Crystal  Space group  Theory  Lattice constant a [angstrom]  c-axis length [angstrom]  D_calc [g/cm3]  Mean distance to the closest neighbouring atom [angstrom]  Smallest first-neighbour distance of chromium [angstrom]  d_max from Cr to its first coordination shell [angstrom]
V7Cr  I4/mmm  r2SCAN  4.181  11.88  6.536  2.552  2.545  2.545